Simulation summary

With rev-vdW-DF2//r2SCAN+rVV10, we obtain for the reaction Mg-O-H* + GaMe3 → Mg-O-GaMe2* + CH4 (next cycle's ligand exchange; following O-H* + MgCp2 → O-Mg(C5H5)* + CpH and then O-Mg(C5H5)* + H2O → O-Mg(OH)* + CpH; the grafted Mg is bonded to two O and one OH of the surface) on α-cristobalite SiO$_{2}$(101) slab with 4.9 single Si–OH groups per square nanometer of surface (slab area 1.63 nm² per cell) (remark: not checked against measurements; the starting surface has a lower form) an energy of adsorption of the unreacted species (exothermic taken as negative) of -1.05 eV, an energy of reaction ΔE$_{r}$ (reactants and products both separated) of -1.18 eV, a pre-desorption reaction energy E$_{rxn}$ (vs. separated reactants) of -1.25 eV and an E$_{des}$ of the gas-phase product of 0.08 eV.